DFT results

* BaYAu in P4/nmm: r2SCAN meta-GGA density of electronic states at ε<sub>F</sub> 1.06 per eV per atom
* Ba<sub>6</sub>IrO<sub>2</sub> in C2/m, no. 12: r2SCAN+rVV10 density of electronic states at ε<sub>F</sub> 0.44 per eV per atom
* FeNiRh4In2 in P4/mmm: r2SCAN meta-GGA density of electronic states at ε<sub>F</sub> 0.25 per eV per atom
* MnFeGa<sub>12</sub> in Pm, no. 6: r2SCAN meta-GGA density of electronic states at ε<sub>F</sub> 0.40 per eV per atom
* ZrTiNb in I212121: r2SCAN meta-GGA density of electronic states at ε<sub>F</sub> 1.65 per eV per atom
* Sr<sub>6</sub>AuZn in I4/mmm, no. 139: r2SCAN meta-GGA density of electronic states at ε<sub>F</sub> 0.59 per eV per atom
* CaVOS2 in C2/m: r2SCAN meta-GGA density of electronic states at ε<sub>F</sub> 0.13 per eV per atom
* Ni<sub>4</sub>Pd<sub>5</sub> in I4/mmm, no. 139: r2SCAN meta-GGA density of electronic states at ε<sub>F</sub> 0.61 per eV per atom
* Ca<sub>8</sub>ZnAl<sub>2</sub> in C2/m, no. 12: r2SCAN meta-GGA density of electronic states at ε<sub>F</sub> 0.27 per eV per atom
* CrMnRuGe in I-4m2, no. 119: r2SCAN meta-GGA density of electronic states at ε<sub>F</sub> 0.39 per eV per atom
* Cr<sub>2</sub>FeNi in Cmm2, no. 35: r2SCAN meta-GGA density of electronic states at ε<sub>F</sub> 0.77 per eV per atom
* Ca<sub>5</sub>Al<sub>2</sub>N<sub>4</sub> in Cmce, no. 64: r2SCAN meta-GGA density of electronic states at ε<sub>F</sub> 0.098 per eV per atom
* Mn3AlO6 in P-1: r2SCAN+U density of electronic states at ε<sub>F</sub> 0.11 per eV per atom
* InW<sub>2</sub>O<sub>2</sub>F<sub>6</sub> in Cm, no. 8: r2SCAN+U density of electronic states at ε<sub>F</sub> 0.064 per eV per atom
* Ba<sub>4</sub>Se<sub>3</sub> in R-3m, no. 166: r2SCAN+rVV10 density of electronic states at ε<sub>F</sub> 0.26 per eV per atom